Calculated properties

Task: estimate the r2SCAN ΔSCF on r2SCAN+rVV10 geometries result for a surface Cu atom (bonded to 9 Cu, and to N of the adsorbate; 0.2 Å above the adsorbate-free surface's top heavy atom; one of 2 alike) beside the adsorbed product of the step SiMe3* → SiMe2* + Me* (earlier: SiMe3(NMe2) dissociates at its bond to NMe2) on adsorbate-free Cu (111) facet (coverage 1.14 per nm²) (remark: its lab check passed, but had no case like this; the product may have lower forms).
Answer: BE(Cu 2p3/2) relative to the Fermi edge with single-line experimental calibration 932.44 eV, ΔBE(Cu 2p3/2) vs. the substrate peak -0.36 eV, initial-state component of the Cu 2p3/2 binding energy shift with respect to the substrate line -0.27 eV and final-state contribution to the Cu 2p3/2 core-level shift relative to the substrate peak -0.09 eV